Sr4Zn3In in Pmm2 | r²SCAN | unscreened plasma energy of free electrons 3.48 eV | least unscreened plasma energy over polarisations 1.98 eV | lowest plasmon 10.25 eV | plasmonic quality −ε1/ε2 at 633 nm 0.80 | sunlight absorbed by an opaque piece 38 % | daylight through a 10 nm film 47 %
Pd6Zn2P in P-62m | r²SCAN | unscreened plasma energy of free electrons 4.46 eV | least unscreened plasma energy over polarisations 4.20 eV | lowest plasmon 14.99 eV | plasmonic quality −ε1/ε2 at 633 nm 0.32 | sunlight absorbed by an opaque piece 37 % | daylight through a 10 nm film 32 %
Y2NiSb2 in P63/mmc | r²SCAN | unscreened plasma energy of free electrons 1.79 eV | least unscreened plasma energy over polarisations 1.44 eV | lowest plasmon 15.41 eV | sunlight absorbed by an opaque piece 55 % | daylight through a 10 nm film 32 % | width of hyperbolic range 0.03 eV
Rh3Zn2In2 in C2/m | r²SCAN | unscreened plasma energy of free electrons 5.10 eV | least unscreened plasma energy over polarisations 3.95 eV | lowest plasmon 13.46 eV | plasmonic quality −ε1/ε2 at 633 nm 0.29 | sunlight absorbed by an opaque piece 42 % | daylight through a 10 nm film 31 %
Ti2TaGe6 in C222 | r²SCAN | unscreened plasma energy of free electrons 4.29 eV | least unscreened plasma energy over polarisations 4.08 eV | lowest plasmon 18.88 eV | sunlight absorbed by an opaque piece 43 % | daylight through a 10 nm film 15 % | width of hyperbolic range 0.00 eV
ordered ZrSb0.25As0.25P0.5 in P-6m2 | r²SCAN | unscreened plasma energy of free electrons 2.54 eV | least unscreened plasma energy over polarisations 1.85 eV | lowest plasmon 18.26 eV | sunlight absorbed by an opaque piece 47 % | daylight through a 10 nm film 26 % | width of hyperbolic range 0.00 eV
LaMgNi2Ge2 in P-3m1 | r²SCAN | unscreened plasma energy of free electrons 4.45 eV | least unscreened plasma energy over polarisations 3.65 eV | lowest plasmon 14.70 eV | sunlight absorbed by an opaque piece 47 % | daylight through a 10 nm film 39 % | width of hyperbolic range 0.00 eV
YCoGa4 in Cmcm | r²SCAN | unscreened plasma energy of free electrons 4.49 eV | least unscreened plasma energy over polarisations 2.99 eV | lowest plasmon 14.61 eV | sunlight absorbed by an opaque piece 38 % | daylight through a 10 nm film 17 % | width of hyperbolic range 0.00 eV
BaPd2Ge2 in Cmcm | r²SCAN | unscreened plasma energy of free electrons 3.19 eV | least unscreened plasma energy over polarisations 2.82 eV | lowest plasmon 11.97 eV | plasmonic quality −ε1/ε2 at 633 nm 0.28 | sunlight absorbed by an opaque piece 51 % | daylight through a 10 nm film 37 %
Sc8P3Te3Se in R-3m | r²SCAN | unscreened plasma energy of free electrons 2.29 eV | least unscreened plasma energy over polarisations 1.36 eV | lowest plasmon 16.98 eV | sunlight absorbed by an opaque piece 59 % | daylight through a 10 nm film 47 % | width of hyperbolic range 0.00 eV
Pt2HfSn in Cmcm | r²SCAN | unscreened plasma energy of free electrons 4.33 eV | least unscreened plasma energy over polarisations 3.64 eV | lowest plasmon 12.98 eV | sunlight absorbed by an opaque piece 45 % | daylight through a 10 nm film 23 % | width of hyperbolic range 0.00 eV
ordered YMg0.8Zn0.2 in P4/mmm | r²SCAN | unscreened plasma energy of free electrons 3.12 eV | least unscreened plasma energy over polarisations 3.04 eV | lowest plasmon 11.82 eV | plasmonic quality −ε1/ε2 at 633 nm 0.12 | sunlight absorbed by an opaque piece 44 % | daylight through a 10 nm film 29 %
Ba2Pd3Ag in R-3m | r²SCAN | unscreened plasma energy of free electrons 3.43 eV | least unscreened plasma energy over polarisations 3.29 eV | lowest plasmon 7.85 eV | sunlight absorbed by an opaque piece 50 % | daylight through a 10 nm film 31 % | width of hyperbolic range 0.00 eV
GdPd in Cmcm | r²SCAN | unscreened plasma energy of free electrons 4.43 eV | least unscreened plasma energy over polarisations 3.66 eV | lowest plasmon 11.66 eV | sunlight absorbed by an opaque piece 46 % | daylight through a 10 nm film 31 % | width of hyperbolic range 0.00 eV
RuPd2In3 in P4/mmm | r²SCAN | unscreened plasma energy of free electrons 5.39 eV | least unscreened plasma energy over polarisations 5.13 eV | lowest plasmon 12.27 eV | plasmonic quality −ε1/ε2 at 633 nm 0.48 | sunlight absorbed by an opaque piece 41 % | daylight through a 10 nm film 40 %
Ca3Ni2Ga4 in C2/m | r²SCAN | unscreened plasma energy of free electrons 3.69 eV | least unscreened plasma energy over polarisations 2.19 eV | lowest plasmon 13.08 eV | plasmonic quality −ε1/ε2 at 633 nm 0.41 | sunlight absorbed by an opaque piece 40 % | daylight through a 10 nm film 35 %
EuVF6 in R-3 | r²SCAN+U | unscreened plasma energy of free electrons 0.46 eV | lowest plasmon 0.71 eV | width of clear window above plasmon 5.80 eV | sunlight absorbed by an opaque piece 95 % | daylight through a 10 nm film 99 % | mean interband ε2 from 800 to 2500 nm 0.41
Ba2IrSi in R3m | r²SCAN+rVV10 | unscreened plasma energy of free electrons 3.03 eV | least unscreened plasma energy over polarisations 1.15 eV | lowest plasmon 5.73 eV | plasmonic quality −ε1/ε2 at 633 nm 0.18 | sunlight absorbed by an opaque piece 49 % | daylight through a 10 nm film 43 %
Au7Sb3 in Immm | r²SCAN | unscreened plasma energy of free electrons 6.52 eV | least unscreened plasma energy over polarisations 5.89 eV | lowest plasmon 8.99 eV | plasmonic quality −ε1/ε2 at 633 nm 1.2 | sunlight absorbed by an opaque piece 19 % | daylight through a 10 nm film 18 %
ordered Hf0.5Zr0.5P in P63mc | r²SCAN | unscreened plasma energy of free electrons 3.29 eV | least unscreened plasma energy over polarisations 2.51 eV | lowest plasmon 19.14 eV | plasmonic quality −ε1/ε2 at 633 nm 0.11 | sunlight absorbed by an opaque piece 45 % | daylight through a 10 nm film 27 %
Sr2InSn6 in Immm | r²SCAN | unscreened plasma energy of free electrons 4.50 eV | least unscreened plasma energy over polarisations 3.68 eV | lowest plasmon 12.09 eV | sunlight absorbed by an opaque piece 42 % | daylight through a 10 nm film 18 % | width of hyperbolic range 0.00 eV
Bi3SbAs4 in Pm-3m | r²SCAN+rVV10 | unscreened plasma energy of free electrons 2.78 eV | lowest plasmon 5.70 eV | plasmonic quality −ε1/ε2 at 633 nm 3.9 | sunlight absorbed by an opaque piece 8 % | daylight through a 10 nm film 13 % | mean interband ε2 from 800 to 2500 nm 220
CeZrTaN3 in P21/m | r²SCAN | unscreened plasma energy of free electrons 1.77 eV | least unscreened plasma energy over polarisations 1.59 eV | lowest plasmon 14.44 eV | sunlight absorbed by an opaque piece 52 % | daylight through a 10 nm film 37 % | width of hyperbolic range 0.00 eV
La3Rh2Si3 in Cmcm | r²SCAN | unscreened plasma energy of free electrons 2.11 eV | least unscreened plasma energy over polarisations 1.70 eV | lowest plasmon 14.13 eV | sunlight absorbed by an opaque piece 50 % | daylight through a 10 nm film 27 % | width of hyperbolic range 0.00 eV
ZrGeSi in Cmcm | r²SCAN | unscreened plasma energy of free electrons 3.34 eV | least unscreened plasma energy over polarisations 2.07 eV | lowest plasmon 18.09 eV | sunlight absorbed by an opaque piece 42 % | daylight through a 10 nm film 16 % | width of hyperbolic range 0.00 eV
Hf3Ir2Zn in Cmmm | r²SCAN | unscreened plasma energy of free electrons 4.53 eV | least unscreened plasma energy over polarisations 3.44 eV | lowest plasmon 17.18 eV | plasmonic quality −ε1/ε2 at 633 nm 0.04 | sunlight absorbed by an opaque piece 43 % | daylight through a 10 nm film 24 %
Sc2Rh3Zn2 in C2/m | r²SCAN | unscreened plasma energy of free electrons 4.08 eV | least unscreened plasma energy over polarisations 3.58 eV | lowest plasmon 12.29 eV | plasmonic quality −ε1/ε2 at 633 nm 0.17 | sunlight absorbed by an opaque piece 42 % | daylight through a 10 nm film 30 %
Nb5Mo4Cu in P4/mmm | r²SCAN | unscreened plasma energy of free electrons 5.23 eV | least unscreened plasma energy over polarisations 4.00 eV | lowest plasmon 11.24 eV | plasmonic quality −ε1/ε2 at 633 nm 0.20 | sunlight absorbed by an opaque piece 34 % | daylight through a 10 nm film 17 %
TiNb2Ga in P4/mmm | r²SCAN | unscreened plasma energy of free electrons 4.60 eV | least unscreened plasma energy over polarisations 3.64 eV | lowest plasmon 18.80 eV | sunlight absorbed by an opaque piece 38 % | daylight through a 10 nm film 17 % | width of hyperbolic range 0.00 eV
BaScPt2Ga2 in P-3m1 | r²SCAN | unscreened plasma energy of free electrons 4.05 eV | least unscreened plasma energy over polarisations 2.07 eV | lowest plasmon 11.63 eV | plasmonic quality −ε1/ε2 at 633 nm 0.14 | sunlight absorbed by an opaque piece 43 % | daylight through a 10 nm film 38 %
Fe6CoGe in P4/mmm | r²SCAN | unscreened plasma energy of free electrons 5.38 eV | least unscreened plasma energy over polarisations 5.25 eV | lowest plasmon 16.80 eV | plasmonic quality −ε1/ε2 at 633 nm 0.14 | sunlight absorbed by an opaque piece 37 % | daylight through a 10 nm film 24 %
RhPd5Al6 in Cmmm | r²SCAN | unscreened plasma energy of free electrons 6.82 eV | least unscreened plasma energy over polarisations 6.65 eV | lowest plasmon 18.95 eV | plasmonic quality −ε1/ε2 at 633 nm 2.3 | sunlight absorbed by an opaque piece 28 % | daylight through a 10 nm film 67 %